According to transition-state theory on RPBE//r²SCAN+rVV10, the ligand transfer F* + SiCl4 → Cl* + SiFCl3, which hands Cl to a top Sc atom (originally bonded to 5 F) on ScF3(100) at its fivefold site (surface area of 1.62 nm² per cell) (remark: r2SCAN+rVV10 missed its lab check on barriers; this method's largest rise lies between other states) has a log10 of the rate of crossing the barrier in s⁻¹ (from the gas at 1 Torr, per free site, 150 °C) of -9.5, a log10 of the rate of crossing the barrier in s⁻¹ (from the gas at 1 Torr, per free site, 250 °C) of -7.6 and a log10 of the rate of crossing the barrier in s⁻¹ (from the gas at 1 Torr, per free site, 350 °C) of -6.3.
At the DD-r²SCAN level, the V_O–V_O pair in baddeleyite-type hafnium dioxide (O sites with 4 Hf ligands, mean bond length 2.20 Å, and 3 Hf ligands, mean bond length 2.08 Å, net spin moment 0 μB when the charge is +2 and 1 μB when it is +1, metastable geometry at charge +2) (remark: the pair isn't bound at some charges; the host also self-traps holes; such values missed their lab check) shows an emission width at 0 K (hole capture at charge +1) of 0.45 eV.